Calculated properties

Si, Te–vacancy pair (Te_Si–V_Si), charge +1, spin 1/2, about Cs symmetry, nucleus: Si with 3 Si at 2.35 to 2.48 Å, 3.7 Å from the atom with the most spin, mean of 2 alike | r2SCAN on HSE06 geometries | ∫(ρ↑ − ρ↓) dV over the atom's Voronoi cell: 0.025 electrons